Computed values

According to SevenNet-l3i5 (machine-learned potential), tetragonal MgHfPd (space group P4/nmm, no. 129) has a softest optical mode frequency at q = 0 (negative if unstable) of 65.08 cm^-1. At the PET-MAD-S 1.6 (machine-learned potential) level, hexagonal NiSn (space group P6_3/mmc, no. 194) (+1.5% uniaxial strain along [0001]) shows a softest optical mode frequency at q = 0 (negative if unstable) of 134.3 cm^-1. At the r2SCAN meta-GGA level, tetragonal TiZn2Ga (space group P4/mmm, no. 123) shows a softest optical mode frequency at q = 0 (negative if unstable) of 145.9 cm^-1, an ab-plane electron-phonon resistivity at 300 K of 9.716 micro-ohm cm, a ρc (phonon-limited, 300 K) of 12.81 micro-ohm cm, an electron-phonon coupling strength λ of 0.183 and a 300 K electron mean free path of 14.78 nm. At the HSE06 hybrid DFT level, YPdCu4 (space group R3m) (on the lattice of YPdAu4) shows a softest optical mode frequency at q = 0 (negative if unstable) of -27.05 cm^-1.